Simulation summary

According to r²SCAN+rVV10, a neutral rubidium monovacancy in Rb2PbTe2 (space group Ibam, orthorhombic) (periodic cell with 30 atoms) has a calculated max. energy gap near E_F of 1.631 eV and a calculated gap between the highest occupied and lowest unoccupied levels of 0.066 eV.